Ir3Pt (P4/mmm), Ni substituting for Pt, 1 in 8; PBEsol; energy of substitution 0.0 eV
La4PtSeS2 (P2/m), P substituting for Se, 1 in 4; PBEsol; energy of substitution 0.9 eV
Ga3PAsSb (P-4m2), Sn substituting for As, 1 in 4; r2SCAN (remark: doubtful); energy of substitution 1.5 eV
HP2-SiS2, Li on the Si site (LiSi) (site 2 of 3), 1-in-12 replacement; BLYP+D3 (remark: doubtful: it includes the strain energy of another functional's geometry); energy of substitution 1.5 eV
trigonal Ga5Al3Te3Se5 (P3m1), Bi on the Se site (BiSe) (site 5 of 5), 1-in-15 replacement; HSE06+D3(BJ) (remark: doubtful: it includes the strain energy of another functional's geometry); energy of substitution 2.2 eV
tetragonal intermetallic FeIr7 (I4/mmm), Co on the Fe site (CoFe), 1-in-4 replacement; TM (remark: doubtful: it includes the strain energy of another functional's geometry); energy of substitution 0.4 eV
monoclinic BaIrO3 (C2/m), N on the O site (NO) (site 1 of 6), 1-in-18 replacement; r2SCAN (remark: doubtful: it includes the strain energy of another functional's geometry); energy of substitution 3.3 eV
monoclinic zirconium titanium selenide (ZrTiSe4) (P2/m), Ta on the Zr site (TaZr), 1-in-4 replacement; PET-OMat-S (machine-learned potential) (remark: doubtful: it includes the strain energy of another functional's geometry); energy of substitution 1.6 eV
tetragonal Tl2TiFCl4 (P4/mmm), Br on the Cl site (BrCl), 1-in-16 replacement; r2SCAN; energy of substitution 0.4 eV
tetragonal potassium mercury tin selenide (K2HgSnSe4) (I-42m), Au on the Hg site (AuHg), 1-in-4 replacement; r2SCAN+D3(BJ); energy of substitution 1.5 eV
orthorhombic zirconium palladium silicide (ZrPdSi) (Pnma), Ga on the Si site (GaSi), 1-in-8 replacement; PBEsol; energy of substitution 1.0 eV
rhombohedral magnesium rhodium fluoride (MgRhF6) (R-3), Sb on the Rh site (SbRh), 1-in-4 replacement; r2SCAN+D3(BJ); energy of substitution -4.7 eV
monoclinic BaTiAs2O8 (C2/m), Si on the As site (SiAs), 1-in-8 replacement; MACE-MPA-0 (machine-learned potential); energy of substitution -3.8 eV
hexagonal yttrium indium nitride (Y3InN2) (P63/mmc), Gd on the Y site (GdY) (6-fold site), 1-in-18 replacement; PET-OMat-S (machine-learned potential); energy of substitution 0.2 eV
In4SnSe8 (R3m), P substituting for Se (next to 3 In), 1 in 16; BEEF-vdW (remark: doubtful: it includes the strain energy of another functional's geometry); energy of substitution 2.2 eV
rhombohedral calcium zirconium phosphide (CaZrP2) (R-3m), Ti on the Zr site (TiZr), 1-in-7 replacement; PBEsol; energy of substitution 0.9 eV
monoclinic tantalum niobium indium sulfide (Ta2NbIn2S6) (C2), Cl on the S site (ClS), 1-in-18 replacement; r2SCAN (remark: doubtful: it includes the strain energy of another functional's geometry); energy of substitution 0.0 eV
cubic intermetallic MnPdCu4 (F-43m), Re on the Mn site (ReMn), 1-in-4 replacement; r2SCAN+rVV10; energy of substitution 2.0 eV
Cs2AuBi (Cmcm), Te substituting for Bi, 1 in 8; PBEsol; energy of substitution -0.4 eV
trigonal zirconium copper aluminum silicide (Zr3CuAl3Si2) (P31m), Pb on the Al site (PbAl), 1-in-9 replacement; PET-OMat-S (machine-learned potential); energy of substitution 2.3 eV
rhombohedral scandium molybdenum oxide (Sc3MoO6) (R-3), Hf on the Sc site (HfSc), 1-in-12 replacement; r2SCAN+D3(BJ)-ATM (remark: doubtful: it includes the strain energy of another functional's geometry); energy of substitution 1.5 eV
cubic sodium platinum oxide (NaPt3O4) (Pm-3n), P on the O site (PO), 1-in-16 replacement; r2SCAN+D3(BJ)-ATM; energy of substitution 2.3 eV
KLaTa2O6 (Fm-3m), Sr substituting for K, 1 in 4; LDA (remark: doubtful: it includes the strain energy of another functional's geometry); energy of substitution -0.5 eV
hexagonal Hf4AuGeN2 (P-6m2), As on the Au site (AsAu), 1-in-4 replacement; PET-OMAD-S (machine-learned potential); energy of substitution -0.2 eV
tetragonal PdTeI (P42/mmc), Se on the Te site (SeTe), 1-in-8 replacement; r2SCAN+SOC (remark: doubtful: it includes the strain energy of another functional's geometry); energy of substitution 0.1 eV
Zr5Ge4 (P63/mcm), Hf substituting for Zr (7-fold site), 1 in 20; r2SCAN; energy of substitution 0.3 eV
orthorhombic intermetallic ZrAuGaSn (Pmmm), Tl on the Ga site (TlGa), 1-in-8 replacement; r2SCAN-L (remark: doubtful: it includes the strain energy of another functional's geometry); energy of substitution 0.9 eV
orthorhombic Cu2ZnGeS4, Br on the S site (BrS) (site 2 of 3), 1-in-16 replacement; HSE06; energy of substitution 1.2 eV
trigonal potassium zirconium niobium oxide (K3ZrNb2O9) (P-3m1), Sb on the Nb site (SbNb), 1-in-6 replacement; PBEsol; energy of substitution 4.6 eV
hexagonal ruthenium boride (RuB) (P-6m2), Ag on the Ru site (AgRu), 1-in-18 replacement; MS1 (remark: doubtful: it includes the strain energy of another functional's geometry); energy of substitution 3.7 eV
RbNaMg2P2 (P4mm), Cs substituting for Rb, 1 in 8; PET-OMat-S (machine-learned potential); energy of substitution 0.1 eV
Fe2CoGaC (P2/m), B substituting for C, 1 in 6; PET-OMat-S (machine-learned potential); energy of substitution 0.1 eV